DFT results

Within r²SCAN on HSE06 geometries, Ag on Si's site in 3C-SiC (F-43m) (3C polytype, charge -1, spin 1, about C3v symmetry, nucleus: Si with 4 C at 1.82 to 1.89 Å, 1.82 Å from the atom with the most spin, mean of 3 alike) is found to have a site spin magnetisation (Voronoi-cell integration) of 0.000 electrons. An ordered monolayer of the thiol C6H6S (R-SH → RS* + ½ H2, R = phenyl) on Ir(111) (clean surface) (4.49 molecules per nm², 2 per cell) was studied in r²SCAN+rVV10 on rev-vdW-DF2 geometries (remark: not checked against measurements), where its bare-surface work function Φ$_{0}$ equals 5.64 eV. N$_{2}$H$_{4}$(ads) → NH$_{2}$NH(ads) + H(ads) on Ru(10$\bar{1}$5) at an O precoverage of 8.9 nm⁻² (1.35 nm² cell) was studied in r²SCAN+rVV10//rev-vdW-DF2 (remark: not checked against measurements; the layer rearranges into a higher form than its reference, and a lower one may exist; the search may have missed a lower arrangement of the layer), where its energy of reaction with all species adsorbed separately equals 0.70 eV. Within optB86b-vdW on r²SCAN geometries, an Os$_\text{C}$ center in Mo$_{2}$C (Pbcn, no. 60) (rich limits set by the pure elements or spontaneous vacancies, ignoring other compounds) (remark: not checked against measurements) is found to have a solution energy of Os under Mo-rich conditions, relative to bulk Os of 5.09 eV and a solution energy of Os under C-rich conditions, relative to bulk Os of 5.65 eV. the aqueous cleavage of the B-O bond of [BF3-OSiH3]⁻ (a cluster model of borosilicate glass) by acid hydrolysis with H3O⁺ (3 further explicit waters, etchant at 1 mol/L, direct path with no adduct) was studied in PBE0-D3(BJ)/SMD//B3LYP-D4 (remark: this method missed its lab check; the change with temperature is unreliable), where its log10(k$_{Eyring}$/s⁻¹) per bond at 80 °C with 1 mol/L etchant equals -4.4 and its log10(k$_{Eyring}$/s⁻¹) per bond at 160 °C with 1 mol/L etchant equals -2.5. Within rev-vdW-DF2, an ordered monolayer of the alcohol C18H38O (R-OH → RO* + H*, R = octadecyl, H* on a surface anion) on bare tetragonal SrTiO3(001), TiO2-ended (4.95 molecules per nm², 3 per cell) (remark: this kind of calculation missed its lab check; protons moved, so the layer isn't quite the equation's product) is found to have a film thickness from the topmost atom of the uncoated substrate to the topmost atom of the monolayer, ignoring hydrogen of 21.8 Å. Within r2SCAN, a single Ga impurity atom in low-density glassy SiO$_{2}$ (charge +1, mean over cells' lowest sites) (remark: the glass is a bond-switching model) is found to have a Ga Bader charge of 0.89 e and a total magnetic moment of 0.0 μ_B. Within HSE06, a Si dangling bond back-bonded to three Si atoms near the HfO$_{2}$/Si(001) interface (0.6 Å into the Si from interface 1, the upper (001) face of Si against HfO2, total charge 0, reaction: Si-H + H′2 → Si-H′ + HH′) (remark: one path at one site in one model; an end point may not be fully relaxed; this method missed its lab check) is found to have a reaction energy of 0.09 eV. Within r²SCAN+rVV10, the Zn adatom on single-layer 1T-HfS$_{2}$ (remark: this method missed its lab check on metal adatoms) is found to have an E$_{ads}$ (vs. isolated atom, negative = bound) of -0.182 eV. Within DD-r²SCAN, a Rh$_\text{Ti}$ center in rutile TiO$_{2}$ (P4$_{2}$/mnm, no. 136) (net spin 1 μB at charge 0 and 0 μB at charge -1) (remark: depends on the cell's size) is found to have a mass-weighted atomic displacement between the relaxed 0 and -1 charge states of 1.60 amu^½ Å and a largest shift in atomic position between the relaxed 0 and -1 charge states of 0.06 Å. a single Ti interstitial in silicon-rich amorphous SiN:H with 13% H content (Fermi level at mid-gap) was studied in DD-PBE0 on r²SCAN geometries (remark: not checked against measurements; the glass is a bond-switching model; no lower charge was tried), where its charge state with the lowest formation energy equals 0.00 e. C$_\text{Ge}$-N$_\text{Ge}$ in Ge (at the measured lattice, charge 0, C3v symmetry, local vibrational mode: the highest of 3, 2-fold degenerate) was studied in r2SCAN (remark: the cell may be too small), where its proportion of the vibrational mode's kinetic energy localised on the carbon of the defect equals 0.93, its largest single-atom fractional contribution to the mode kinetic energy among the 3 Ge neighbors 2.00 Å away from the C of the defect equals 0.02, its fraction of the mode's kinetic energy on a Ge atom 2.00 Å from the defect's C atom (2nd largest fraction among 3 such atoms) equals 0.02 and its fraction of the mode's kinetic energy on a Ge atom 2.00 Å from the defect's C atom (3rd largest fraction among 3 such atoms) equals 0.02. Within DD-PBE0 on HSE06 geometries, La$_\text{Hf}$-Sc$_\text{Hf}$ in ordered Hf$_{0.5}$Zr$_{0.5}$O$_{2}$ (Pc, no. 7) (polar orthorhombic phase, Hf and Zr in alternate (001) planes, charge -1, spin 1/2, about C1 symmetry, nucleus: La with 8 O at 2.30 to 2.94 Å, part of the defect, 2.31 Å from the atom with the most spin) (remark: this charge is never the stable one; the isotropic part lacks core polarization) is found to have an isotropic part of the ¹³⁹La hyperfine tensor of 128 MHz and an anisotropic ¹³⁹La hyperfine coupling constant b (A∥ = a + 2b) of 46.6 MHz. Within HSE06 on r²SCAN+rVV10 geometries, Pca2₁ HfO$_{2}$ with 6.25% In on cation sites, compensated by vacancies on 1.56% of O sites ((111) film at -2% biaxial strain, one quasi-random Hf30In2O63 cell, uniform polarization reversal through the tetragonal structure) (remark: not checked against measurements; the tetragonal structure is distorted) is found to have an activation barrier for ferroelectric switching of 35.1 meV per formula unit. Within optB88-vdW//rev-vdW-DF2, atomic H adsorbate on Si-terminated IrSi(011), indexed with b < a < c, with a preadsorbed Cl density of 2.5 per nm² (1.57 nm² cell) (remark: the same calculation in rev-vdW-DF2 missed its lab check on clean surfaces) is found to have an E$_{form}$ (ref. H$_{2}$(g)) of -0.38 eV and a weakening of adsorption relative to the clean surface (positive if weaker) of -0.09 eV. Cleavage fracture on a (001) plane decorated with Si_Mo substitutional defects in MoSi$_{2}$ (I4/mmm, no. 139) (C11b structure, 2.44 Si per nm² or 1 per 4 primitive cells of the plane, neutral cell, cut between atomic planes 1.33 Å apart, with Si outermost on both sides, with Si in the crystal before cleaving) was studied in r2SCAN, where its net Bader charge of silicon equals 0.14 e, its closest Si–Si separation equals 2.611 Å and its out-of-plane expansion at the sheet equals -0.01 Å. Within HSE06, Ca$_\text{Y}$-H$_\text{i}$ in cubic Y$_{2}$O$_{3}$ (Ia$\bar{3}$, no. 206) (charge -1, spin 1/2, on the Y site with 6 O at a mean 2.28 Å, about C1 symmetry, nucleus: Ca with 6 O at 2.36 to 2.38 Å, part of the defect, 4.15 Å from the atom with the most spin) (remark: this charge is never the stable one; the isotropic part lacks core polarization) is found to have a ⁴³Ca hyperfine tensor eigenvalue of smallest absolute value of -1.94 MHz, an intermediate-magnitude principal value of the ⁴³Ca hyperfine tensor of -1.96 MHz and a principal ⁴³Ca hyperfine coupling largest in magnitude of -3.47 MHz. An O atom (bonded to 2 In and 2 Zn; 2.59 Å from the defect) at an O vacancy (charge 0; the missing O was bonded to 2 In and 2 Zn; nearest metals In at 1.6 Å, In at 1.8 Å, Zn at 2.3 Å, Zn at 2.5 Å and Zn at 3.2 Å) in non-crystalline In–Ga–Zn oxide with [In]:[Ga]:[Zn] = 3:1:1 was studied in r2SCAN (remark: such values missed their lab check; a learned potential made the glass; includes a lasting rearrangement of the glass), where its ¹⁷O QCC (C_Q) equals -2.05 MHz and its asymmetry parameter η of the electric field gradient tensor equals 0.88. Within DD-PBE0 on HSE06 geometries, a Mn$_\text{Ge}$ center in rutile GeO$_{2}$ (charge 0, spin 3/2, about D2h symmetry, nucleus: O with 3 Ge at 1.88 to 1.92 Å, 4.32 Å from the atom with the most spin, mean of 2 alike) is found to have an isotropic ¹⁷O hyperfine constant A$_{iso}$ of 0.32 MHz, an axial component of the ¹⁷O hyperfine tensor, (A∥ − A$_{iso}$)/2 of 0.23 MHz, an oxygen-17 quadrupole coupling constant (QCC) of 8.08 MHz and a site spin magnetisation (Voronoi-cell integration) of -0.005 electrons. hydrogen interstitial near the heterointerface of an amorphous Y$_{2}$O$_{3}$ film on amorphous SiO$_{2}$ (3.8 Å into the amorphous Y2O3 from interface 1, bonded to 1 O at charge +2, bonded to 3 Y at charge -1) was studied in r2SCAN (remark: one site in one model; includes a wider rearrangement of the stack; the H stays a proton, with its electrons on the stack's own atoms; not converged with the cell's size; its depth differs with its charge; the same calculation in HSE06 missed its lab check), where its disproportionation energy U_eff for 2 D^q → D^(q+1) + D^(q−1), q = 0 equals -2.11 eV. Within r²SCAN+rVV10, the reaction Si-O + H2S → Si-SH + H-O of one molecule with one Si-O bond in Si$_{28}$B$_{6}$P$_{4}$O$_{75}$ model of BPSG with three B and two P for every 14 Si (at one 1.62 Å bond picked as typical, with the attacked Si bonded to 4 O, and the leaving O to 2 Si at an angle of 143° to the bond, at the transition state) (remark: the glass is a bond-switching model) is found to have a Si(attacked)–O(leaving) distance of 2.01 Å, a distance between the attacked Si and the S of the molecule of 2.26 Å, a d(S_molecule–H_transferred) of 2.03 Å and a distance of the transferred hydrogen atom from the leaving oxygen atom of 1.01 Å. Within r²SCAN molecular dynamics, the recoil ejection of H2O from the surface of rearranged form of amorphous HfO2 with F, then modified (added HF: 1.7 per nm²) (kick along the outward normal to the group H2O as a whole, which has 1 O-Hf bond to the surface and whose O lies 0.58 Å below the highest atom, 1.19 nm² cell at 0 K) (remark: not checked against measurements; may be off, as the trajectory didn't conserve energy well; a learned potential made the glass) is found to have an estimated residual outward kinetic energy of H$_{2}$O after escape, for a recoil energy of 1.717 eV of 0.07 eV. the aqueous Ge–Si oxidation reaction between H$_{2}$O$_{2}$ and the Ge(SiH$_{3}$)(OH)F–SiH$_{3}$ molecular cluster model of SiGe (3 further explicit waters, etchant at 1 mol/L, multistep oxidation) was studied in r²SCAN-D4/SMD//B3LYP-D4 (remark: this method missed its lab check; no saddle was found, so a constrained structure stands in for it), where its Gibbs energy change at 25 °C on going from the separated reactants to transition state 1 (Si-O formation accompanied by 2 H transfers) equals 58.3 kJ/mol. Within r²SCAN+rVV10//rev-vdW-DF2, CH$_{3}$CHOH* on Mo(110) at an acac precoverage of 2.3 nm⁻² (1.75 nm² cell, acac: acetylacetonate) (remark: the same calculation in rev-vdW-DF2 missed its lab check on clean surfaces; the layer has a lower arrangement that the search missed; the clean surface's cell may differ in width) is found to have a weakening of adsorption relative to the clean surface (positive if weaker) of 0.25 eV.